Simulation summary

Compound	Space group	Theory	Calculated minimum vertical gap between the valence and conduction bands [eV]
GaTeI	Pnnm	HSE06	2.37
rhombohedral ScAlF6 (scandium aluminum fluoride)	R-3	HSE06	9.53
Ta2Pt3Se8	Pbam	HSE06	1.32
monoclinic KLiCdO2 (potassium lithium cadmium oxide)	C2/m	r2SCAN	1.87